Calculated properties

Ti3Ir3SiGe2 (P-62m, hexagonal) was studied in PET-MAD-S 1.6 (machine-learned potential), where its K_0 equals 178 GPa.
Within HSEsol, a neutral missing Mg atom in Mg3Y3IrAgCu (P3, trigonal) (27-atom cell) is found to have an electronic density of states near the Fermi level (within about 0.4 eV) of 0.623 states/eV per atom.
Sr5MgSn2O (Cm, monoclinic) was studied in PBEsol, where its ρ equals 4.505 g/cc, its mean nearest-neighbour distance equals 2.641 Å, its a equals 12.08 Å, its unit-cell parameter b equals 7.424 Å, its c-axis length equals 5.917 Å and its conventional-cell β equals 96.06 deg.
Within r2SCAN+D4, a neutral Cl interstitial in RbCdInCl6 (P312, trigonal) (27-atom cell) is found to have a total spin moment m_s of the cell of 1 μB and a highest spin moment of any atom of 0.620 μB.
Within HSE12s, a neutral missing Hf atom in Hf2NbPd9 (P4/mmm, tetragonal) (24-atom cell) is found to have an electronic density of states near the Fermi level (within about 0.4 eV) of 0.171 states/eV per atom.
Within r2SCAN+D3(BJ), a nanosheet of Zr2Sn3S7Se3 (Cm, monoclinic) (1 layer) is found to have an E_vac − E_CBM of 5.32 eV.
Fe2CoPd9 (P4/mmm) was studied in vdW-DF2, where its electronic density of states near the Fermi level (within about 0.4 eV) equals 1.139 states/eV per atom, its spin polarization ratio near the Fermi energy equals -53.20 % and its highest spin moment of any atom equals 3.126 μB.
A nanosheet of ZrS2IBr (P-1, triclinic) (1 layer) was studied in r2SCAN+D3(BJ), where its calculated band gap equals 1.82 eV.
Within PBEsol, the (100) face of Mg2HgZnSe4 (I-42m, tetragonal) (14.8 Å film) is found to have a valence band maximum below the vacuum level of 5.69 eV.
CsRbCdPb (Ama2) was studied in GW (G0W0@r2SCAN), where its calculated band gap equals 0.67 eV.
Within r²SCAN, vanadium-site Al (9-fold site) in SrV3O7 (Pmmn, orthorhombic) (1 in 12) is found to have a total spin moment m_s of the cell of 10 μB and a highest spin moment of any atom of 0.763 μB.
Y6P5Bi (C2/m) was studied in PET-OMAD-S (machine-learned potential), where its θ_D from the mean sound velocity equals 356.1 K.
Within HSE06, CdZnSi2As4 (I-4, tetragonal) is found to have a formation enthalpy of -0.24 eV per atom.
Within PBEsol, La substituting for Ti in TiS3 (P21/m) (1 in 8) is found to have a total spin moment m_s of the cell of 0.964 μB and a highest spin moment of any atom of 0.104 μB.
N-site O (next to 6 Ta) in Ta2VN3 (P-6m2, hexagonal) (1 in 12) was studied in PBEsol, where its ΔE_sub equals -0.69 eV.
Within BLYP, the (100) face of BaZnGe3 (I4mm, tetragonal) (4.7 Å film) (remark: doubtful) is found to have an electronic density of states near the Fermi level (within about 0.2 eV) of 0.564 states/eV per atom.
Within r²SCAN, La-site Ce in LaPd7 (Fm-3m, cubic) (1 in 4) is found to have a ΔE_sub of -0.72 eV.
Within MS-B86bl, a neutral missing Li atom in Li2MgI4 (Cmmm, orthorhombic) (42-atom cell) is found to have a calculated max. energy gap near E_F of 3.996 eV and a calculated electronic gap between occupied and empty levels of 0.000 eV.
Within PBEsol, HfMoS2TeSe (Imm2, orthorhombic) is found to have an electronic density of states near the Fermi level (within about 0.4 eV) of 0.580 states/eV per atom and a mixing enthalpy with respect to Imm2 Hf2S2TeSe and Imm2 Mo2S2TeSe of 87.97 meV/atom.
Within r2SCAN+D3(BJ), Cd substituting for Ti (site 2 of 2) in TiAl3 (I4/mmm) (25% Cd) is found to have an electronic density of states near the Fermi level (within about 0.4 eV) of 0.438 states/eV per atom.
Within r²SCAN, Fe3CoPt4 (P4/mmm, tetragonal) is found to have a calculated band gap of 0.00 eV.
A nanosheet of Ag2CdP2S6 (C2/c, monoclinic) (1 layer) was studied in rVV10, where its E_vac − E_CBM equals 4.41 eV.
Within HSE06, C-site B (next to 6 Hf) in Hf2ZrC2N (P3m1, trigonal) (25% B) is found to have an electronic density of states near the Fermi level (within about 0.4 eV) of 0.193 states/eV per atom.
A neutral V vacancy (8-fold site) in V5P3N (P63/mcm) (36-atom cell) was studied in PBEsol, where its electronic density of states near the Fermi level (within about 0.4 eV) equals 0.776 states/eV per atom.
Fe4Co5 (I4/mmm, tetragonal) was studied in EAM (force field), where its single-crystal elastic constant C44 equals 130.2 GPa, its VRH Poisson's ratio equals 0.344, its longitudinal sound velocity v_l (polycrystalline) equals 5.736 km/s, its speed of sound (shear waves, polycrystal) equals 2.799 km/s and its θ_D from the mean sound velocity equals 417.0 K.
The (100) face of NiZrP2 (P4/nmm, tetragonal) (5.4 Å film) was studied in r²SCAN, where its work function Φ equals 4.34 eV.
Within r²SCAN, RaIrPtSe2O4 (C2, monoclinic) is found to have a formation enthalpy of -0.91 eV per atom.
Within HSE06, Y2PbTe4 (C2/m) is found to have a calculated band gap of 1.14 eV.
Within SOGGA, the (100) surface of WFe2Ni (I-4m2) (5.4 Å film) (remark: doubtful: it includes the strain energy of another functional's geometry) is found to have a surface energy per unit area of 3.51 J/m2.
C-site Si in HfNb3CN2 (C2, monoclinic) (1 in 5) was studied in r2SCAN+SOC, where its electronic density of states near the Fermi level (within about 0.4 eV) equals 0.395 states/eV per atom.
The (001) surface of Y6NiBr10 (P-1) (8.3 Å film) was studied in LDA, where its E_vac − E_CBM equals 3.74 eV.
Within r²SCAN, Nb-site Lu in NbIr (P4/mmm, tetragonal) (1 in 16) (remark: doubtful) is found to have a ΔE_sub of 0.10 eV.